Computed values

* the Σ51 (117)[1-10] symmetric tilt grain boundary in fcc Cu: r2SCAN minimum Cu-Cu distance 2.38 Å